Computed values

Sn2Ge2SSe3 (R3m, No. 160), ε_[11-20] = -1.5%, uniaxial by r2SCAN => ⟨ε⊥⟩ 0.804 %